DFT results

Compound; Method; Remark; Result
Fe-P-Co-B glass (19 at.% P, 18 at.% Co and 8 at.% B, balance Fe); r²SCAN; a learned potential made the glass; "density 7.199 g/cm³; mean coordination 11.8; mean bond length 2.490 Å; formation energy -0.120 eV/atom"
zinc gallium tin silicon oxide glass (Ga/(Zn+Ga+Sn+Si) = 0.25, Sn/(Zn+Ga+Sn+Si) = 0.21, Si/(Zn+Ga+Sn+Si) = 0.12); r2SCAN with HSE06's shift; a learned potential made the glass; refractive index at 633 nm 1.899
S-As-Sb-Si-Te glass (24 at.% As, 23 at.% Sb, 11.5 at.% Si and 5.8 at.% Te, balance S); HSE; a learned potential made the glass; calculated gap without tail states 1.96 eV
amorphous Co54P24Fe22; r²SCAN; a learned potential made the glass; "density 7.675 g/cm³; mean coordination 12.0; mean bond length 2.498 Å; formation energy -0.164 eV/atom"
amorphous Y70Zr18Ti12 oxide; r2SCAN+rVV10; a learned potential made the glass; "density 5.084 g/cm³; Young's modulus 115 GPa; mean coordination of the cations 6.24; mean bond length 2.228 Å; formation energy -3.76 eV/atom"
HfZrLaMgON glass (15.3 at.% Hf, 11.7 at.% Zr, 8.5 at.% La, 4.8 at.% Mg, 35.8 at.% O and 23.9 at.% N); r2SCAN+rVV10; a learned potential made the glass; "density 7.084 g/cm³; Young's modulus 123 GPa; mean coordination of the cations 5.71; mean bond length 2.215 Å; formation energy -2.78 eV/atom"
Se-Te-Ge glass (26.7 at.% Te and 19 at.% Ge, balance Se); a learned potential; -; "density 4.489 g/cm³; number density 29.79 atoms/nm³; mean coordination 2.404"
hafnium tantalum aluminum oxide glass (Ta/(Hf+Ta+Al) = 0.25, Al/(Hf+Ta+Al) = 0.08); r²SCAN; a learned potential made the glass; static dielectric constant 19.8
Fe-P-Ta glass (20 at.% P and 17 at.% Ta, balance Fe); r²SCAN; a learned potential made the glass; "density 9.363 g/cm³; mean coordination 12.1; mean bond length 2.625 Å; formation energy -0.164 eV/atom"
hafnium aluminum yttrium oxide glass (Al/(Hf+Al+Y) = 0.24, Y/(Hf+Al+Y) = 0.05); r2SCAN with HSE06's shift; a learned potential made the glass; "calculated Tauc gap 5.65 eV; refractive index at 633 nm 2.022"
aluminum magnesium hafnium silicon oxide glass (Mg/(Al+Mg+Hf+Si) = 0.27, Hf/(Al+Mg+Hf+Si) = 0.18, Si/(Al+Mg+Hf+Si) = 0.14); r²SCAN; a learned potential made the glass; static dielectric constant 9.65
amorphous Al37Hf36Si27 oxynitride with 30% N; r2SCAN+rVV10; a learned potential made the glass; "density 5.709 g/cm³; Young's modulus 148 GPa; mean coordination of the cations 4.83; mean bond length 1.921 Å; formation energy -2.69 eV/atom"